DFT results

At the r2SCAN on r2SCAN+rVV10 geometries level, an unsupported w-ZnO(0001) film (P6_3mc, 7 cation layers) (2×2 cell, with 2 × (OH⁻ added on the positive face and H⁺ added on the negative face), doped with 1 Ca for Zn per 36 Å² cell, dopants in the outermost cation layer at the polarization's negative face) (remark: the same calculation in r2SCAN+rVV10 missed its lab check) shows a Ca segregation energy relative to the film centre, negative when favourable of -0.168 eV per Ca.

According to DFT-LDA, polar orthorhombic (Pca21) Hf0.5Zr0.5O2 with Y on 6.25% of the cation sites and P on 6.25% of the cation sites (stress-free, one quasi-random Hf14Zr14Y2P2O64 cell, lowest unconstrained path found for polarization reversal in 32 formula units) (remark: not checked against measurements; may be too low) has a ferroelectric switching energy barrier of 96.6 meV per formula unit.

According to DD-PBE0 on HSE06 geometries, calcium incorporated on the gallium sublattice in β-Ga₂O₃ (#12) (charge 0, spin 1/2, on the Ga site with 6 O at a mean 2.00 Å, about C1 symmetry, nucleus: Ga with 6 O at 1.94 to 2.07 Å, 2.07 Å from the atom with the most spin) has a nuclear quadrupole coupling constant (NQCC) of gallium-69 of 15.7 MHz and a Voronoi spin population of the atom of -0.005 electrons.

At the PBEsol on HSE06 geometries level, zinc incorporated on the germanium sublattice in tetragonal GeO₂ (charge +1, spin 3/2, about C2h symmetry, nucleus: O with 2 Ge at 1.84 to 1.89 Å and 1 Zn at 1.95 Å, 2.53 Å from the atom with the most spin, mean of 2 alike) (remark: another electronic state than HSE06's; not a gapped ground state in this method) shows an isotropic hyperfine interaction with the oxygen-17 nucleus of -6.97 MHz, an axial component of the ¹⁷O hyperfine tensor, (A∥ − A_iso)/2 of -6.33 MHz, a nuclear quadrupole coupling constant of ¹⁷O of 7.62 MHz and a Voronoi spin population of the atom of 0.171 electrons.

According to PBEsol on HSE06 geometries, Al on Hf's site next to W on Hf's site in HfZrO4 (Pc) (polar orthorhombic phase, Hf and Zr in alternate (001) planes, charge 0, spin 1/2, about C1 symmetry, nucleus: Zr with 7 O at 2.06 to 2.27 Å, 3.39 Å from the atom with the most spin) has a Voronoi spin population of the atom of 0.013 electrons.

According to RPBE, interfacial diffusion of S along the N-terminated Rh(111)–TiN(111) coincidence boundary (matched at 16:13 surface cells, rotated by 13.9°, TiN strained by -0.4% and -0.4%) (remark: the same calculation in r2SCAN missed its lab check; an idealized interface) has a segregation energy relative to the most stable site in bulk Rh (negative = favourable) of -1.32 eV.

At the LAK on r2SCAN geometries level, a Zn atom (bonded to 4 O; 3.93 Å from the defect) at an O vacancy with one H 4.2 Å away (charge -1; as H on metal; the missing O was bonded to 4 Zn; the metals nearest to the vacant site are Zn at 1.5 Å, Zn at 1.7 Å, In at 2.1 Å, Zn at 2.7 Å and Zn at 3.3 Å) in In-Ga-Zn oxide (amorphous, 1:1:4 metal atomic ratio) (remark: such values missed their lab check; a learned potential made the glass; it may ionize in a larger cell; metals trap two of the electrons, and in HSE06 such forms are almost never as stable as charge +1) shows a C_Q(⁶⁷Zn) of 17.1 MHz.

According to RPBE, Ga diffusion along the coincidence interface of Rh(111) with O-terminated α-quartz SiO2(0001) (matched at 13:4 surface cells, rotated by 13.9°, SiO2 strained by -1.5% and -1.5%) (remark: the same calculation in r2SCAN missed its lab check; an idealized interface) has an activation energy for migration of the Ga–vacancy pair on Rh sites along [1̄01] of 2.42 eV, an activation energy for migration of the Ga–vacancy pair on Rh sites along [12̄1] of 2.42 eV, a diffusion barrier of the Ga interstitial or interstitialcy along [1̄01] of 1.33 eV and a diffusion barrier of the Ga interstitial or interstitialcy along [12̄1] of 1.33 eV.

At the ωB97X-D3(BJ) level, the gas-phase protolysis SiH(N(CH3)2)3 + HI → SiI(N(CH3)2)3 + H2 shows an entropy of activation at 298 K with respect to the free reactants (singlet channel, 1 bar standard state) of -156.2 J/(mol K) and a zero-point energy correction to the activation enthalpy from separated reactants (singlet pathway) of 11.2 kJ mol⁻¹.

At the harmonic transition-state theory on optB88-vdW//rev-vdW-DF2 level, the reaction TiCpCl3* + SiI3* → TiCpCl2* + SiClI3* on Si/Ti-terminated Ti5Si3(0001) (remark: the same calculation in rev-vdW-DF2 missed its lab check on barriers; the program warned about an electronic state; an adsorbate's ring lies on the surface, and has nearly left its metal; an adsorbed state has a lower form, perhaps behind a barrier; a pose with a barely broken bond is lower; the path may rise further; a much lower path may exist; only an estimate, as no saddle converged; further bonds break past the saddle) shows a base-10 logarithm of the per-site reverse rate constant in s⁻¹ at 300 °C and unit coverages of 4.4.

At the optB86b-vdW on r2SCAN geometries level, dissolved Be in W2C (P-31m) (rich limits set by the pure elements or spontaneous vacancies, ignoring other compounds) (remark: the same calculation in r2SCAN missed its lab check) shows a W-rich equilibrium activation enthalpy of diffusion via V_W, with its most stable site as the zero of energy of 4.00 eV and an equilibrium Ea for W-vacancy-assisted diffusion from the ground-state site, C-rich of 3.92 eV.

At the r²SCAN level, an O atom (neighbours Ga at 1.88 Å (which has 4 O), Ga at 1.90 Å (3 O), Zn at 2.03 Å (4 O), Ga at 2.21 Å (5 O); 2.71 Å from the defect) at interstitial H (charge -1; as H on metal; nearest metals Ga at 1.5 Å, Ga at 2.7 Å, Ga at 2.8 Å, Ga at 3.2 Å and Zn at 3.4 Å) in Ga-Zn-O in the amorphous phase (Ga:Zn at. ratio 5:1) (remark: such values missed their lab check; a learned potential made the glass; usually not the lowest form at this charge) shows a ¹⁷O quadrupolar coupling constant C_Q of -2.51 MHz and an EFG asymmetry parameter η of 0.89.